gas-phase reaction CH3CH2OH + SiH(OSiH3)3 → H2 + Si(OSiH3)3(OCH2CH3), second reactant: a molecular model of a hydride; surface modeled: silica
functional: ωB97X-D3(BJ)
H-H distance (new bond in the first product): 0.76 Å
H-H Mayer bond order (new bond in the first product): 1.00
Si-O distance (new bond in the second product): 1.63 Å
Si-O Mayer bond order (new bond in the second product): 1.22
Hirshfeld charge on the Si at the reaction site in the second product: 0.60 e

the transition state of the gas-phase oxidative addition Co(CH2CHCH2)(CO)2 + H2 → CoH2(CH2CHCH2)(CO)2, singlet path, step 2 of 2
functional: ωB97X-D3(BJ)
H-H distance (bond that the reaction breaks): 1.44 Å
H-H Mayer bond order (bond that the reaction breaks): 0.21
Co-H distance (bond that the reaction forms): 1.46 Å

SiH2Cl2 + HCOOH → SiHCl2OCHO + H2 protolysis transition state in the gas phase, S = 0 pathway
functional: ωB97X-D3(BJ)
H-H distance (forming bond): 1.02 Å
H-H Mayer bond order (forming bond): 0.40

intermediate structure in the gas-phase conversion of Co(CO)3 and H2 into CoH2(CO)3 by oxidative addition, doublet, with both the old and the new bonds
functional: ωB97X-D3(BJ)
H-H distance (bond that the reaction breaks): 0.86 Å
H-H Mayer bond order (bond that the reaction breaks): 0.65
Co-H distance (bond that the reaction forms): 1.65 Å
Co-H Mayer bond order (bond that the reaction forms): 0.33

the transition state of the gas-phase oxidative addition Rh(acac) + H2 → RhH2(acac), triplet path, step 2 of 2; acac: acetylacetonate
functional: ωB97X-D3(BJ)
H-H distance (bond that the reaction breaks): 1.86 Å
H-H Mayer bond order (bond that the reaction breaks): 0.07
Rh-H distance (shorter bond that the reaction forms): 1.54 Å
Rh-H Mayer bond order (shorter bond that the reaction forms): 0.95
Rh-H distance (longer bond that the reaction forms): 1.57 Å
Rh-H Mayer bond order (longer bond that the reaction forms): 0.94

reactant complex of the gas-phase reaction MoH2Cp2 + Si(OH)(NH2)3 → MoH(OSi(NH2)3)Cp2 + H2, singlet; second reactant: a molecular model of a silanol on nitride; surface modeled: silicon nitride
functional: ωB97X-D3(BJ)
H-H distance (bond that the reaction forms): 1.83 Å
H-H Mayer bond order (bond that the reaction forms): 0.05

an intermediate of the gas-phase oxidative addition PtCl2(CO) + H2 → PtH2Cl2(CO), singlet, with both the old and the new bonds
functional: ωB97X-D3(BJ)
H-H distance (bond that the reaction breaks): 0.90 Å
H-H Mayer bond order (bond that the reaction breaks): 0.54
Pt-H distance (bond that the reaction forms): 1.68 Å
Pt-H Mayer bond order (bond that the reaction forms): 0.41

reactant complex (RC) of the silylation AlH(CH3)2(g) + SiH2Cl2(g) → Al(SiHCl2)(CH3)2(g) + H2(g), singlet state
functional: ωB97X-D3(BJ)
H-H distance (bond that the reaction forms): 2.34 Å
H-H Mayer bond order (bond that the reaction forms): 0.00

SiH2I2 + SiH4 → SiH3SiHI2 + H2 silylation transition state in the gas phase, S = 0 pathway
functional: ωB97X-D3(BJ)
H-H distance (forming bond): 1.21 Å
H-H Mayer bond order (forming bond): 0.23

SiHCl3 + H2O2 → SiCl3OOH + H2 protolysis transition state in the gas phase, S = 0 pathway
functional: ωB97X-D3(BJ)
H-H distance (forming bond): 1.11 Å
H-H Mayer bond order (forming bond): 0.35